When SrZnF4 [P4/mmm] is calculated with PET-MAD-S 1.6 (machine-learned potential), the lowest optical phonon at the zone centre (negative if imaginary) is -118.7 cm⁻¹.
When NaScZr2O6 [P4/mmm] is calculated with MACE-MPA-0 (machine-learned potential), the lowest optical phonon at the zone centre (negative if imaginary) is -314.5 cm⁻¹.